Computed values

- BaPb2Pd2 (space group #129), wavelength: 532, thickness: 10: PBEsol C* 18, planar-surface αs 38 %, visible light transmission (VLT) at 10 nm film thickness 46 %, width of the photon-energy range with indefinite permittivity 0.00 eV, reflectance contrast between polarisations at 532 nm 1 points
- LuRh3B2 (space group P6/mmm), wavelength: 633, thickness: 10: r2SCAN+rVV10 C* 6, planar-surface αs 40 %, visible light transmission (VLT) at 10 nm film thickness 29 %, width of the photon-energy range with indefinite permittivity 0.00 eV, reflectance contrast between polarisations at 633 nm 25 points
- Cd2Lu (space group #191), wavelength: 830, thickness: 10: r2SCAN+rVV10 C* 11, planar-surface αs 37 %, visible light transmission (VLT) at 10 nm film thickness 42 %, width of the photon-energy range with indefinite permittivity 0.00 eV, reflectance contrast between polarisations at 830 nm 15 points
- HfNbTe (space group #129), wavelength: 633, thickness: 10: r²SCAN C* 4, planar-surface αs 51 %, visible light transmission (VLT) at 10 nm film thickness 27 %, width of the photon-energy range with indefinite permittivity 0.00 eV, reflectance contrast between polarisations at 633 nm 11 points
- MgTeTh2 (space group #225), wavelength: 633, thickness: 10: PBEsol C* 5, planar-surface αs 28 %, visible light transmission (VLT) at 10 nm film thickness 23 %, width of the photon-energy range with indefinite permittivity 0.00 eV, reflectance contrast between polarisations at 633 nm 0 points
- CCl2NbTi (space group #156), wavelength: 633, thickness: 10: r²SCAN C* 7, planar-surface αs 56 %, visible light transmission (VLT) at 10 nm film thickness 57 %, width of the photon-energy range with indefinite permittivity 1.14 eV, reflectance contrast between polarisations at 633 nm 1 points
- AlInSr (space group #62), wavelength: 300, thickness: 10: PBE C* 4, planar-surface αs 38 %, visible light transmission (VLT) at 10 nm film thickness 16 %, width of the photon-energy range with indefinite permittivity 0.00 eV, reflectance contrast between polarisations at 300 nm 11 points
- AlGePt (space group #62), wavelength: 633, thickness: 10: PBEsol C* 6, planar-surface αs 35 %, visible light transmission (VLT) at 10 nm film thickness 37 %, width of the photon-energy range with indefinite permittivity 0.00 eV, reflectance contrast between polarisations at 633 nm 5 points
- CaMg6ZrB4 (space group P3m1), wavelength: 800, thickness: 10: PBEsol C* 6, planar-surface αs 20 %, visible light transmission (VLT) at 10 nm film thickness 31 %, width of the photon-energy range with indefinite permittivity 0.00 eV, reflectance contrast between polarisations at 800 nm 7 points
- Hg2Mg3 (space group #127), wavelength: 250, thickness: 10: PBE C* 3, planar-surface αs 16 %, T_vis (10 nm film) 20 %, width of the photon-energy range with indefinite permittivity 0.00 eV
- Cl2H4Y3 (space group #164), wavelength: 633, thickness: 10: PBE C* 6, planar-surface αs 66 %, T_vis (10 nm film) 56 %, width of the photon-energy range with indefinite permittivity 0.31 eV
- LiNbSi2 (space group #139), wavelength: 633, thickness: 10: r²SCAN C* 4, planar-surface αs 49 %, visible light transmission (VLT) at 10 nm film thickness 22 %, width of the photon-energy range with indefinite permittivity 0.00 eV, reflectance contrast between polarisations at 633 nm 13 points
- SrNi2Ge2 (space group I4/mmm), wavelength: 532, thickness: 10: PBEsol C* 5, planar-surface αs 44 %, visible light transmission (VLT) at 10 nm film thickness 37 %, width of the photon-energy range with indefinite permittivity 0.00 eV, reflectance contrast between polarisations at 532 nm 0 points
- NaNb2S4 (space group P2/m), wavelength: 633, thickness: 10: r²SCAN C* 32, planar-surface αs 54 %, T_vis (10 nm film) 81 %, width of the photon-energy range with indefinite permittivity 1.15 eV
- CaPtZr (space group #216), wavelength: 633, thickness: 10: PBEsol C* 23, planar-surface αs 46 %, T_vis (10 nm film) 43 %, width of the photon-energy range with indefinite permittivity 0.00 eV
- PbPdTl (space group #216), wavelength: 633, thickness: 10: PBEsol C* 9, planar-surface αs 23 %, T_vis (10 nm film) 31 %, width of the photon-energy range with indefinite permittivity 0.00 eV